Q: What does DFT (r2SCAN) give for MgYRh (P$\bar{6}$2m, #189)?
A: The DOS near E$_F$ (about ±0.2 eV) is 0.521 states/eV per atom.

Q: What does DFT-PBEsol give for MnRuNiAl (F$\bar{4}$3m, #216)?
A: The DOS near E$_F$ (about ±0.2 eV) is 0.668 states/eV per atom, the avg. Fermi velocity v$_F$ is 1.578 10⁵ m/s, the degree of spin polarisation around E$_F$ is 72.24 %, the Hill shear modulus is 98.20 GPa, the Young's modulus E in the Hill approximation is 254.0 GPa and the elastic modulus C$_{11}$ is 286.8 GPa.

Q: What does DFT-PBEsol give for Nb$_2$In$_5$(100) surface (P4/mbm, #127) (15.0 Å thick layer)?
A: The DOS near E$_F$ (about ±0.2 eV) is 0.675 states/eV per atom.

Task: estimate the DFT-PBEsol result for MgY2Cu2 (P4/mbm) (remark: doubtful).
Answer: DOS near E$_F$ (about ±0.2 eV) 0.936 states/eV per atom

Task: estimate the DFT (r2SCAN) result for a (010)-oriented film of TaWSi (~9 Å slab cut parallel to {100} of the tetragonal parent structure, with Zr occupying the outermost Ta sites).
Answer: DOS near E$_F$ (about ±0.2 eV) 0.781 states/eV per atom

Q: What does optPBE-vdW give for the (100) surface of VPd5 (Cmmm) (7.7 Å film)?
A: The DOS near E$_F$ (about ±0.2 eV) is 1.177 states/eV per atom, the degree of spin polarisation around E$_F$ is 43.27 % and the largest local magnetic moment (spin contribution) is 1.436 Bohr magnetons.

Q: What does optB88-vdW give for Hf$_2$VN$_3$ (P$\bar{3}$m1, #164) (remark: doubtful)?
A: The DOS near E$_F$ (about ±0.2 eV) is 0.491 states/eV per atom.

Task: estimate the r2SCAN+SOC result for TaW$_4$Mo$_4$(100) surface (I4/mmm, #139) (14.2 Å thick layer).
Answer: DOS near E$_F$ (about ±0.2 eV) 0.754 states/eV per atom

Q: What does BLYP give for a (001)-oriented film of MgScPt (approximately 8 Å thick, indexed in the ordered unit cell, with Ti on the outermost Sc sites)?
A: The DOS near E$_F$ (about ±0.2 eV) is 0.947 states/eV per atom.

Task: estimate the DFT (r2SCAN) result for SrCuGaSi$_2$(100) surface (I$\bar{4}$m2, #119) (8.5 Å thick layer).
Answer: DOS near E$_F$ (about ±0.2 eV) 0.420 states/eV per atom

Q: What does DFT (r2SCAN) give for Ti$_2$TaNi$_2$Al$_5$(100) surface (P4/mbm, #127) (4.3 Å thick layer)?
A: The DOS near E$_F$ (about ±0.2 eV) is 0.784 states/eV per atom.

Q: What does hybrid DFT (HSE06) give for PtAl$_4$Si(10$\bar{1}$0) surface (R$\bar{3}$m, #166) (3.7 Å thick layer)?
A: The DOS near E$_F$ (about ±0.2 eV) is 0.273 states/eV per atom.